Simulation summary

| Formula | Space group | experiment | Functional | Result |
|---|---|---|---|---|
| mercury gallium telluride | Pc | HgGa2Te4 (I-4): density 6.42 g/cm³ (direct experimental density, not x-ray) | DFT-r2SCAN | ρ_calc 6.16 g/cm3; formation energy with respect to competing phases 6 meV atom⁻¹; energy of cohesion 2.54 eV/atom |
| schafarzikite-type MgSb2O4 | - | density 5.09 g/cm³ | r²SCAN+rVV10 | ρ_calc 5.22 g/cm3; formation energy with respect to competing phases -43 meV atom⁻¹; energy of cohesion 4.64 eV/atom |
| Zr4RhCu | I422 | - | DFT-r2SCAN | ρ_calc 7.62 g/cm3; formation energy with respect to competing phases -6 meV atom⁻¹; energy of cohesion 5.71 eV/atom; density of states at the Fermi energy 1.07 per eV per atom |
| K3Be4(P3O10)(PO4)2 | C2 | - | r²SCAN+rVV10 | ρ_calc 2.51 g/cm3; formation energy with respect to competing phases 28 meV atom⁻¹; energy of cohesion 5.57 eV/atom |
| Zr4C3Se | R-3m | - | DFT-r2SCAN | ρ_calc 6.70 g/cm3; formation energy with respect to competing phases 42 meV atom⁻¹; energy of cohesion 7.17 eV/atom; density of states at the Fermi energy 0.21 per eV per atom |
| KICl2 | P4/mmm | - | r²SCAN+rVV10 | ρ_calc 2.86 g/cm3; formation energy with respect to competing phases 58 meV atom⁻¹; energy of cohesion 2.50 eV/atom |
| CuHS | Pnma | - | r²SCAN+D4 | ρ_calc 4.19 g/cm3; formation energy with respect to competing phases 21 meV atom⁻¹ |
| Ba2Hg2As | R-3m | - | DFT-r2SCAN | ρ_calc 7.25 g/cm3; formation energy with respect to competing phases -18 meV atom⁻¹; energy of cohesion 2.49 eV/atom; density of states at the Fermi energy 0.46 per eV per atom |
| lutetium tritelluride | P4/nmm | - | r²SCAN+rVV10 | ρ_calc 7.68 g/cm3; formation energy with respect to competing phases 38 meV atom⁻¹; energy of cohesion 3.96 eV/atom; density of states at the Fermi energy 0.20 per eV per atom |
| Cu2ZnGa | Fm-3m | - | DFT-PBEsol | ρ_calc 8.63 g/cm3; density of states at the Fermi energy 0.18 per eV per atom |
| Ge2ON2 | Cmc21 | - | DFT-r2SCAN | ρ_calc 4.55 g/cm3; formation energy with respect to competing phases 4 meV atom⁻¹; energy of cohesion 4.69 eV/atom |
| Y5In3 | P63/mcm | - | DFT-r2SCAN | ρ_calc 5.56 g/cm3; formation energy with respect to competing phases 21 meV atom⁻¹; energy of cohesion 4.01 eV/atom; density of states at the Fermi energy 1.19 per eV per atom |
| CsMg2Bi2 | I4/mmm | - | DFT-r2SCAN | ρ_calc 5.72 g/cm3; formation energy with respect to competing phases 40 meV atom⁻¹; energy of cohesion 2.21 eV/atom; density of states at the Fermi energy 0.57 per eV per atom |
| MnP-type palladium monogermanide | - | - | DFT-r2SCAN | ρ_calc 9.21 g/cm3; formation energy with respect to competing phases -27 meV atom⁻¹; energy of cohesion 4.41 eV/atom; density of states at the Fermi energy 0.26 per eV per atom |
| Sc3AuBe3Si2 | P-62m | - | DFT-r2SCAN | ρ_calc 5.08 g/cm3; formation energy with respect to competing phases -7 meV atom⁻¹; energy of cohesion 4.66 eV/atom; density of states at the Fermi energy 0.17 per eV per atom |
| Sc2Rh5GeB2 | P4/mbm | - | DFT-r2SCAN | ρ_calc 8.83 g/cm3; formation energy with respect to competing phases -93 meV atom⁻¹; energy of cohesion 6.07 eV/atom; density of states at the Fermi energy 0.19 per eV per atom |